[HSE06] CsCl-type LaTl(110), 11.1 Å slab: electronic density of states near the Fermi level (within about 0.2 eV) = 0.624 states/eV per atom
[LDA] Sr2Ca2Pt2Pd [R3m] (remark: doubtful: it includes the strain energy of another functional's geometry): formation energy referenced to the R-3m phases of Ca4Pt2Pd and Sr4Pt2Pd = 23.32 meV atom⁻¹
[PBEsol] ScZr5N6 [C2/m], (010) surface, 4.8 Å film: work function = 3.1 eV
[PBEsol] SrNi4O8 [R-3m]: electronic density of states near the Fermi level (within about 0.4 eV) = 0.645 states/eV per atom, degree of spin polarisation around EF = 45.57 %, maximum spin magnetic moment on a single atom = 0.990 Bohr magnetons